Calculated properties

## orthorhombic HfO8TiZr2 (C222), ordered, space group C222, 50% unlike pairs
SevenNet-0+D3(BJ) (machine-learned potential) results
energy relative to the C222 order with 100% unlike pairs: 0.968 meV/atom